## Ba1 Ca2 Zn1 (Immm)
r²SCAN results
closest Ca–Zn contact distance: 3.11 Å
closest Ba–Zn contact distance: 3.65 Å

## As1 Co2 Ni1 O6 (R3)
r2SCAN+U results
size of the As NMR quadrupolar coupling C$_{Q}$: 10.6 MHz
highest nuclear quadrupole resonance frequency of arsenic: 5.32 MHz

## BaZn5 (Cmcm)
r²SCAN results
ΔE$_{f}$: -0.26 eV per atom

## C15H13N3OS2 (P-1)
r2SCAN+rVV10 results
ΔE$_{f}$: -0.07 eV per atom

## K$_{2}$Cm$_{2}$Ti$_{3}$O$_{10}$ (I4/mmm)
r²SCAN results
ΔE$_{f}$: -3.20 eV per atom

## Eu1 O6 V2 (C2/m)
r²SCAN results
intraband plasma frequency: 0.44 eV
rms Fermi velocity ⟨v_F²⟩^(1/2): 0.68 ×10⁵ m/s
resistivity–mean free path product (ρλ): 197 ×10⁻¹⁶ Ω m²
ħω_p,min: 0.13 eV
maximum plasma energy ħω_p: 0.61 eV
resistivity scaling figure of merit ρλ for the best axis: 100 ×10⁻¹⁶ Ω m²

## Co1 Ni6 V1 (Amm2)
r²SCAN results
orbital-resolved DOS at E$_{F}$ for V 3d (eV⁻¹ per V atom): 0.71
orbital-resolved DOS at E$_{F}$ for Co 3d (eV⁻¹ per Co atom): 0.76
orbital-resolved DOS at E$_{F}$ for Ni 3d (eV⁻¹ per Ni atom): 0.85

## NH4CsI2 (I41/amd)
r2SCAN+rVV10 results
in-plane (ab) electron effective mass: 0.36 m₀
c-axis electron effective mass: 0.35 m₀

## O7 P1 V3 (R3m)
r2SCAN+U results
hole effective mass m$_{h}$* in the (001) plane: 4.9 m₀
hole effective mass along c: 3.8 m₀

## Tl2WOCl5 (I4mm)
HSE06 results
calculated band-gap energy: 2.48 eV

## Mg8RhPd2 (Immm)
r²SCAN results
density of electronic states at ε$_{F}$: 0.38 per eV per atom

## NaMgBeF5 (C2/c)
r2SCAN shifted to the HSE06 gap results
refractive index n (λ → ∞): 1.34
high-frequency dielectric constant: 1.80
index of refraction at 589 nm: 1.35
Δn(λ → ∞): 0.004
Δn(589 nm): 0.004
Abbe number V$_{d}$: 130